Formula  Symmetry  Functional  Electron band mass [m_0]
InAl6P7  R3m  r2SCAN  0.34